c-silicon, Au–Al defect pair (Au$_{\mathrm{Si}}$–Al$_{\mathrm{Si}}$), charge -2
functional: r²SCAN
remark: such values missed their lab check; one k-point can split like atoms by about 0.3 eV; the frozen core may make Si's shifts 10 to 20% too large
initial-state Si 2p BE shift vs. the perfect crystal (avg. of 2 atoms, 2.8 Å from defect center): -1.00 eV
ΔE$_B$(Si 2p) w.r.t. perfect bulk (initial-state approx., 1 atom, 2.9 Å from defect center): -1.04 eV
initial-state Si 2p BE shift vs. the perfect crystal (avg. of 3 atoms, 3.1 Å from defect center): -0.97 eV
initial-state Si 2p BE shift vs. the perfect crystal (avg. of 2 atoms, 4.0 Å from defect center): -0.68 eV
initial-state Si 2p BE shift vs. the perfect crystal (avg. of 5 atoms, 4.1 Å from defect center): -0.57 eV
initial-state Si 2p BE shift vs. the perfect crystal (avg. of 3 atoms, 4.6 Å from defect center): -0.48 eV